TASK predicts that Cr replacing Bi (Cr_Bi) (site 1 of 2) in beta-BiTaO₄ (1 in 4) has a net magnetic moment of the simulation cell (spin only) of 3.001 μ_B.

vdW-DF2 predicts that W substituting for Ca in CaF2 [Fm-3m] (1 in 8) has a net magnetic moment of the simulation cell (spin only) of 4 μ_B and a maximum atom-resolved spin moment of 3.026 μ_B.

GGA-PBEsol gives C substituting for Ga in chalcopyrite CuGaS2 [I-42d] (25% C) a net magnetic moment of the simulation cell (spin only) of 0.986 μ_B and a maximum atom-resolved spin moment of 0.300 μ_B.

GGA-PBEsol gives Pt replacing Cu (Pt_Cu) in Ag₃CuCo₂Sn₂ [R3̄m] (1 in 4) (remark: doubtful) a net magnetic moment of the simulation cell (spin only) of 3.693 μ_B.

LDA predicts that F replacing O (F_O) in rhombohedral YOCl (1 in 8) has a net magnetic moment of the simulation cell (spin only) of 1 μ_B and a maximum atom-resolved spin moment of 0.204 μ_B.

GGA-PBEsol predicts that a neutral Sb-on-In antisite defect (Sb_In) (site 5 of 6) in In₆AlAs₂Sb₅ [Cm] (42-atom cell) (remark: doubtful: it relaxed to a cell whose proportions differ from the given one's by over 8%) has a net magnetic moment of the simulation cell (spin only) of 0.168 μ_B and a maximum atom-resolved spin moment of 0.023 μ_B.

r²SCAN gives As replacing Se (As_Se) (site 2 of 3) in ordered VSnS₂.₅Se₁.₅ [Pm] (1 in 6) a net magnetic moment of the simulation cell (spin only) of 4.76 μ_B and a maximum atom-resolved spin moment of 1.410 μ_B.

GGA-PBEsol gives a neutral In vacancy (V_In) in LiZrNiIn [F4̄3m] (32-atom cell) a net magnetic moment of the simulation cell (spin only) of 1.074 μ_B and a maximum atom-resolved spin moment of 0.098 μ_B.

rMS-RPBEl predicts that Cd replacing Si (Cd_Si) in SiO₂ [I4̄2d] (1 in 16) has a net magnetic moment of the simulation cell (spin only) of 2 μ_B and a maximum atom-resolved spin moment of 0.320 μ_B.

r²SCAN predicts that Pt replacing Al (Pt_Al) in ZnAl₂O₄ spinel (1 in 8) has a net magnetic moment of the simulation cell (spin only) of 1 μ_B and a maximum atom-resolved spin moment of 0.545 μ_B.

LDA gives a neutral I vacancy (V_I) (site 1 of 2) in Na₂TlBiI₆ [R3] (30-atom cell) a net magnetic moment of the simulation cell (spin only) of 1 μ_B and a maximum atom-resolved spin moment of 0.463 μ_B.

HISS predicts that S replacing N (S_N) (site 1 of 3) in Ti₄CrC₂N₃ [R3m] (1 in 12) (remark: doubtful) has a net magnetic moment of the simulation cell (spin only) of 9.065 μ_B.